DFT results

CCSD(T) with measured sublimation enthalpies run on reaction Ru(MeCp)2(g) + 5 H2(g) → Ru(s) + 6 C2H4(g) finished: reaction enthalpy at 298 K = 1.64 eV
CCSD(T) with measured sublimation enthalpies run on reaction Mo(CH2CHCH2)Cp(CO)2(g) + 5/2 N2H4(g) → Mo(s) + CH2CCH2(g) + 5 HCN(g) + 2 CO(g) + 11/2 H2(g) finished: reaction enthalpy at 298 K = 5.34 eV
ωB97M-V with measured sublimation enthalpies run on reaction Ir(CH2CHCH2)3(g) + 3/2 H2(g) → Ir(s) + 3 CH3CHCH2(g) (remark: this method missed its lab check) finished: reaction enthalpy at 298 K = -2.09 eV
ωB97M-V with measured sublimation enthalpies run on reaction Rh(CH2CHCH2)(CO)2(g) + 17/2 O3(g) → Rh(s) + 3 CO2(g) + 2 CO(g) + 17/2 O2(g) + 5/2 H2O(g) (remark: this method missed its lab check) finished: reaction enthalpy at 298 K = -34.83 eV